| Formula | Case | Theory | Remark | (0/-1) charge transition level above the VBM of amorphous La2O3 [eV] |
|---|---|---|---|---|
| missing O atom with N added, near the boundary of amorphous La2O3 on amorphous SiO2 | at a depth of 1.8 Å in amorphous La2O3 from interface 1 | TASK | one site in one model; a metastable level in HSE06; the same calculation in HSE06 missed its lab check | 1.29 |